First-principles data

According to r2SCAN+rVV10, the reaction [C6H13S]* + HfCl4 → Cl* + [C6H13S]HfCl3* at a full inhibitor layer of hexanethiol (bound by HexSH → C6H13S* + ½ H2; 5.7 per nm²), less one molecule per cell, on bare (0001) face of ruthenium (lateral cell area: 1.57 nm²) has a Bader charge of the reacting Ru atom at the transition state of 0.12 e, a Bader charge of the reacting S atom at the transition state of -0.54 e, a Bader charge of the reacting Hf atom at the transition state of 2.20 e and a Bader charge of the reacting Cl atom at the transition state of -0.56 e.